Simulation summary

- MgMnBi2S4Br2 (C2/m), (110) surface, 11.1 Å film: TASK (remark: not the ground state) EA 3.5 eV
- Sr3PbTe4 (P4/mmm), (110) surface, 16.4 Å film: r2SCAN+rVV10 EA 3.0 eV
- YBr3 (R-3), sheet, 2 layers: rVV10 EA 3.7 eV
- Tl2HfSe3 (010) (P2_1/m), 4.0-Å-thick slab: DFT (r2SCAN) EA 3.4 eV